DFT results

## atomic F adsorbed on bare MgO(100), coverage 0.71 per nm²
r2SCAN+rVV10 results
shortest bond length between an F atom of the adsorbate and an Mg atom of the surface: 2.06 angstrom